Simulation summary

With DFT-r2SCAN, we obtain for Ti4AlSnC2 in P-6m2 an interband ε2 (0.5 eV) of 31, an interband ε2 (0.75 eV) of 30, an interband ε2 (1 eV) of 32, an interband ε2 (1.25 eV) of 26, an interband ε2 (1.5 eV) of 20 and an interband ε2 (2 eV) of 18.

Calculations on C3 Sc3 Si1 in Cmcm with DFT-r2SCAN yield an interband ε2 (3 eV) of 7.9 and an interband ε2 (5 eV) of 7.9.

Calculations on Ba1 Bi1 Pt1 in C2/m with r2SCAN+rVV10 yield an interband ε2 (3 eV) of 7.5 and an interband ε2 (5 eV) of 7.2.

With DFT-r2SCAN, we obtain for La1 Sc2 Zn9 in R3̄m an interband ε2 (0.5 eV) of 93, an interband ε2 (0.75 eV) of 53, an interband ε2 (1 eV) of 33, an interband ε2 (1.25 eV) of 24, an interband ε2 (1.5 eV) of 19 and an interband ε2 (2 eV) of 17.

With DFT-r2SCAN, we obtain for niobium gallium carbide in R3̄m an interband ε2 (0.5 eV) of 46, an interband ε2 (0.75 eV) of 51, an interband ε2 (1 eV) of 36, an interband ε2 (1.25 eV) of 21, an interband ε2 (1.5 eV) of 19 and an interband ε2 (2 eV) of 19.

With DFT-r2SCAN, we obtain for Cu1 Ge2 Mg3 Sc3 in P6̄2m an interband ε2 (0.5 eV) of 12, an interband ε2 (0.75 eV) of 19, an interband ε2 (1 eV) of 36, an interband ε2 (1.25 eV) of 28, an interband ε2 (1.5 eV) of 25 and an interband ε2 (2 eV) of 30.

Calculations on Ag1 Ge2 La1 Zn1 in I4̄m2 with DFT-r2SCAN yield an interband ε2 (0.5 eV) of 27, an interband ε2 (0.75 eV) of 23, an interband ε2 (1 eV) of 23, an interband ε2 (1.25 eV) of 21, an interband ε2 (1.5 eV) of 18 and an interband ε2 (2 eV) of 17.

With DFT-r2SCAN, we obtain for Al3 La2 Zn2 in C2/m an interband ε2 (0.5 eV) of 54, an interband ε2 (0.75 eV) of 38, an interband ε2 (1 eV) of 35, an interband ε2 (1.25 eV) of 30, an interband ε2 (1.5 eV) of 29 and an interband ε2 (2 eV) of 27.

With DFT-r2SCAN, we obtain for Ag2 La2 Zn3 in C2/m an interband ε2 (3 eV) of 7.4 and an interband ε2 (5 eV) of 5.6.

Calculations on Mg1 P3 Pt7 Sr2 in I4̄m2 with DFT-r2SCAN yield an interband ε2 (0.5 eV) of 41, an interband ε2 (0.75 eV) of 42, an interband ε2 (1 eV) of 48, an interband ε2 (1.25 eV) of 41, an interband ε2 (1.5 eV) of 35 and an interband ε2 (2 eV) of 17.

Calculations on Ir3 Mn1 Zr4 in I4/mmm with DFT-r2SCAN yield an interband ε2 (3 eV) of 11 and an interband ε2 (5 eV) of 13.

Calculations on As3 Cu4 Yb2 in P6̄2m with DFT-r2SCAN yield an interband ε2 (0.5 eV) of 28, an interband ε2 (0.75 eV) of 21, an interband ε2 (1 eV) of 9.4, an interband ε2 (1.25 eV) of 8.5, an interband ε2 (1.5 eV) of 15 and an interband ε2 (2 eV) of 9.8.

Calculations on Cu2 Hf1 Sc1 Sn2 in P3m1 with DFT-r2SCAN yield an interband ε2 (3 eV) of 16 and an interband ε2 (5 eV) of 12.

With DFT-r2SCAN, we obtain for Pt4 Ru1 W5 in P4/mmm an interband ε2 (3 eV) of 22 and an interband ε2 (5 eV) of 14.

Calculations on Au1 Ba6 Pt2 in P3̄1m with r2SCAN+rVV10 yield an interband ε2 (3 eV) of 1.9 and an interband ε2 (5 eV) of 3.8.

Calculations on ScCuP2 in P4/nmm with DFT-r2SCAN yield an interband ε2 (3 eV) of 15 and an interband ε2 (5 eV) of 7.9.

Calculations on P1 Pt5 Tl1 in P4/mmm with DFT-r2SCAN yield an interband ε2 (3 eV) of 14 and an interband ε2 (5 eV) of 7.4.

Calculations on Ba3 Ge16 Ir4 in I4/mmm with DFT-r2SCAN yield an interband ε2 (3 eV) of 15 and an interband ε2 (5 eV) of 10.

Calculations on Au1 C1 La2 Ru1 in P4/mmm with DFT-r2SCAN yield an interband ε2 (3 eV) of 7.2 and an interband ε2 (5 eV) of 7.8.

With DFT-r2SCAN, we obtain for Ir1 Sr1 Zn3 in P4/nmm an interband ε2 (3 eV) of 7.8 and an interband ε2 (5 eV) of 6.4.

With DFT-r2SCAN, we obtain for La1 Pt1 in Cmcm an interband ε2 (3 eV) of 15 and an interband ε2 (5 eV) of 9.1.

Calculations on Ag3 Au4 Pt1 in I4/mmm with DFT-r2SCAN yield an interband ε2 (0.5 eV) of 78, an interband ε2 (0.75 eV) of 20, an interband ε2 (1 eV) of 10, an interband ε2 (1.25 eV) of 7.6, an interband ε2 (1.5 eV) of 9.2 and an interband ε2 (2 eV) of 10.

Calculations on Ag1 Al3 Y2 Zn4 in P4̄m2 with DFT-r2SCAN yield an interband ε2 (0.5 eV) of 67, an interband ε2 (0.75 eV) of 31, an interband ε2 (1 eV) of 23, an interband ε2 (1.25 eV) of 21, an interband ε2 (1.5 eV) of 20 and an interband ε2 (2 eV) of 17.

Calculations on Ca1 Rh8 Y3 in R3m with DFT-r2SCAN yield an interband ε2 (3 eV) of 15 and an interband ε2 (5 eV) of 7.0.